First-principles data

With DFT (r2SCAN), we obtain for the Li-Sc-Cd compound Li3ScCd4 [P4/mmm] a Li–Cd nearest-neighbor distance of 2.85 Å and a Sc–Cd nearest-neighbor distance of 3.07 Å.

Calculations on the chromium sulfide Cr5S8 [C2/m] with DFT (r2SCAN) yield a volume magnetization μ0M of 0.41 T and a degree of spin polarisation at the Fermi energy of 99 %.

Calculations on the Th-Tc-Al compound ThTcAl [Pnma] with DFT (r2SCAN) yield a mean atomic volume of 20.8 Å³/atom.

Calculations on the barium palladium copper antimonide Ba2PdCuSb2 [P-6m2] with r2SCAN+rVV10 yield a DOS at EF with SOC of 0.25 per eV per atom.

With DFT (r2SCAN), we obtain for AcTiAsO2 [Cmcm] a ΔHf of -2.78 eV atom⁻¹.

With DFT (r2SCAN), we obtain for Ti2Mo3Si4 [P21/c] an ε″ (interband, 3 eV) of 14 and an ε″ (interband, 5 eV) of 10.

Calculations on the Sc-Zn-In compound Sc2Zn15In2 [R-3m] with DFT (r2SCAN) yield a mean atomic volume of 15.9 Å³/atom.

With DFT (r2SCAN), we obtain for the Cu-Au-Al compound CuAu8Al2 [P-1] a DOS at EF with SOC of 0.27 per eV per atom.

With DFT (r2SCAN), we obtain for the Nb-Pt-Au-Zn compound NbPtAuZn [P4mm] an average QTAIM charge of Nb of 1.14 e, an average QTAIM charge of Pt of -0.94 e, an average QTAIM charge of Au of -0.75 e and an average QTAIM charge of Zn of 0.55 e.

Calculations on stannite Cu2MnSnS4 [I-42m] with DFT (r2SCAN) yield a conduction-band density-of-states effective mass of 0.22 m_0, a Nc at room temperature of 2.7e+18 per cm³, a splitting between the lowest CB and the next like-spin CB of 1.13 eV, an effective mass (holes) of 1.3 m_0, a valence-band density-of-states effective mass of 2.0 m_0 and a hole effective density of states (Nv) at room temperature of 7.3e+19 per cm³.

With DFT (r2SCAN), we obtain for the Y-Pt-Zn compound Y3Pt12Zn [P4/mmm] a Re(ε) at 633 nm of 14 and an imaginary dielectric function ε2(633 nm) of 22.

Calculations on Cs2OSeCl4 [Cmcm] with r2SCAN+rVV10 yield a calculated smallest direct band-gap energy Eg,dir of 3.48 eV.

With DFT (r2SCAN), we obtain for the Ca-In-Ga compound CaIn6Ga2 [C2/m] a Re(ε) at 633 nm of -32 and an imaginary dielectric function ε2(633 nm) of 23.

Calculations on the thallium copper fluoride TlCu2F4 [C2/c] with DFT (r2SCAN) yield a DOS at EF with SOC of 0.45 per eV per atom.

Calculations on the hafnium zirconium indium nitride Hf2ZrInN [P4/mmm] with DFT (r2SCAN) yield an electronic density of states at the Fermi level N(EF) of 0.42 per eV per atom.

With DFT (r2SCAN), we obtain for the La-Pt-Al compound La3Pt2Al9 [Immm] a number of electrons in occupied 5d states per La atom of 2.4, a centroid of the occupied La 5d PDOS (EF = 0) of -2.16 eV, a number of electrons in occupied 4f states per La atom of 0.1, a centroid of the occupied La 4f PDOS (EF = 0) of -1.70 eV, a number of electrons in occupied 5d states per Pt atom of 9.0 and a centroid of the occupied Pt 5d PDOS (EF = 0) of -3.88 eV.